Simulation summary

Compound & Symmetry & Functional & Formation enthalpy [eV atom⁻¹] \\
\hline
triclinic Lu$_{7}$Nb$_{8}$VC$_{16}$ & P$\bar{1}$ & DFT-r2SCAN & -0.64 \\